When a 3-atom tantalum nucleus on clean TiN(111) (Ti-terminated) (lowest form found, unreacted with the surface) is calculated with RPBE (remark: the same calculation in r2SCAN+rVV10 missed its lab check; the program warned about an electronic state; the slab's magnetism may be an artefact), the E_b = [n E_adatom/slab − E_cluster/slab − (n − 1) E_slab]/n is 0.86 eV and the adatom detachment energy (one atom, final state an isolated adatom) is 1.29 eV.

When Al_5 on bare Si(100)-p(2×2) with tilted (buckled) dimers (lowest form found, unreacted with the surface) is calculated with r²SCAN+rVV10 (remark: this method missed its lab check; the flat form isn't level), the E_b = [n E_adatom/slab − E_cluster/slab − (n − 1) E_slab]/n is 0.61 eV, the adatom detachment energy (one atom, final state an isolated adatom) is 1.23 eV, the per-atom energy with the bulk metal as zero is -0.15 eV, the binding energy per atom relative to free atoms (positive = bound) is 3.89 eV and the dissociation energy into adsorbed 3-atom and 2-atom clusters is -0.14 eV.

When a cluster of 6 Ir atoms on α-cristobalite SiO2(101) with 4.9 surface F per nm² (lowest form found, unreacted with the surface) is calculated with r²SCAN+rVV10 (remark: this method missed its lab check; an atom lies within the surface; includes the cost of raising sunken adatoms to the surface; rests on an intact structure that is metastable against reacting with the surface), the E_b = [n E_adatom/slab − E_cluster/slab − (n − 1) E_slab]/n is 3.25 eV.

We ran RPBE on a 2-atom Au cluster on bare cubic TaN(100), distorted (lowest form found, unreacted with the surface) (remark: the same calculation in r2SCAN+rVV10 missed its lab check; a soft, vacancy-free slab, unlike the real crystal) and found that its E_b = [n E_adatom/slab − E_cluster/slab − (n − 1) E_slab]/n is 0.04 eV, its adatom detachment energy (one atom, final state an isolated adatom) is 0.09 eV, its per-atom energy with the bulk metal as zero is 0.07 eV and its binding energy per atom relative to free atoms (positive = bound) is 2.38 eV.

We ran RPBE on a 5-atom Co cluster on Ru(0001) (lowest form found, unreacted with the surface) (remark: the same calculation in r2SCAN+rVV10 missed its lab check) and found that its E_b = [n E_adatom/slab − E_cluster/slab − (n − 1) E_slab]/n is 0.33 eV, its adatom detachment energy (one atom, final state an isolated adatom) is 0.64 eV, its per-atom energy with the bulk metal as zero is 0.48 eV, its binding energy per atom relative to free atoms (positive = bound) is 3.87 eV and its dissociation energy into adsorbed 3-atom and 2-atom clusters is 0.79 eV.

We ran RPBE on a 3-atom Au cluster on W(110) (lowest form found, unreacted with the surface) (remark: the same calculation in r2SCAN+rVV10 missed its lab check) and found that its E_b = [n E_adatom/slab − E_cluster/slab − (n − 1) E_slab]/n is -0.06 eV, its adatom detachment energy (one atom, final state an isolated adatom) is -0.16 eV, its per-atom energy with the bulk metal as zero is -0.66 eV and its binding energy per atom relative to free atoms (positive = bound) is 3.12 eV.

When Mo_6 cluster on hydroxylated α-Al2O3(0001) with 15.3 bridging OH groups per nm² (lowest form found, unreacted with the surface) is calculated with r²SCAN+rVV10 (remark: this method missed its lab check; rests on an intact structure that is metastable against reacting with the surface), the E_b = [n E_adatom/slab − E_cluster/slab − (n − 1) E_slab]/n is 2.48 eV, the adatom detachment energy (one atom, final state an isolated adatom) is 3.40 eV, the per-atom energy with the bulk metal as zero is 2.96 eV, the binding energy per atom relative to free atoms (positive = bound) is 3.03 eV, the dissociation energy into adsorbed 4-atom and 2-atom clusters is 4.22 eV and the dissociation energy into adsorbed 3-atom and 3-atom clusters is 5.50 eV.

When a 3-atom Rh cluster on β-Si3N4(10-10) with 4.5 NH2 and 4.5 NH per nm² (lowest form found, unreacted with the surface) is calculated with r²SCAN+rVV10 (remark: this method missed its lab check; an atom lies within the surface; may include a change of the surface itself; the flat form isn't level), the E_b = [n E_adatom/slab − E_cluster/slab − (n − 1) E_slab]/n is 0.92 eV and the adatom detachment energy (one atom, final state an isolated adatom) is 1.99 eV.

We ran rev-vdW-DF2 on In_6 on single-layer MoS2 (lowest form found, unreacted with the surface) (remark: the same calculation in r2SCAN+rVV10 missed its lab check; a larger cell may hold a lower, longer shape) and found that its E_b = [n E_adatom/slab − E_cluster/slab − (n − 1) E_slab]/n is 0.50 eV, its adatom detachment energy (one atom, final state an isolated adatom) is 0.74 eV, its binding energy per atom relative to free atoms (positive = bound) is 1.79 eV, its dissociation energy into adsorbed 4-atom and 2-atom clusters is 1.03 eV and its dissociation energy into adsorbed 3-atom and 3-atom clusters is 1.50 eV.

When a 2-atom Sb cluster on Cu(111) (lowest form found, unreacted with the surface) is calculated with r²SCAN+rVV10 (remark: this method missed its lab check), the E_b = [n E_adatom/slab − E_cluster/slab − (n − 1) E_slab]/n is 0.15 eV, the adatom detachment energy (one atom, final state an isolated adatom) is 0.30 eV and the binding energy per atom relative to free atoms (positive = bound) is 3.45 eV.